Task: estimate the DFT (LDA) result for SnPb2Si [#160] (remark: doubtful: the cell and its end members may not have kept one structure).
Answer: excess enthalpy over a mechanical mixture of R3m SnSi3 and R3m SnPb3 141.3 meV/atom

Q: What does PET-OMat-S (machine-learned potential) give for SnPbSi2 [#160] (remark: doubtful: the cell and its end members may not have kept one structure)?
A: The excess enthalpy over a mechanical mixture of R3m SnSi3 and R3m SnPb3 is 143.0 meV/atom.